First-principles data

compound  system  theory  remark  substitution energy (W taken from solid W, Ir returned to solid Ir) [eV]  segregation energy (from the like site 3.5 Å deep, negative if this site is favored) [eV]
W_Ir defect 0.8 Å beneath the Si-terminated (011) surface of IrSi  indices refer to a cell with b < a < c  BEEF-vdW on rescaled rev-vdW-DF2 geometries  the same calculation in rev-vdW-DF2 missed its lab check on pure metals  2.05  0.32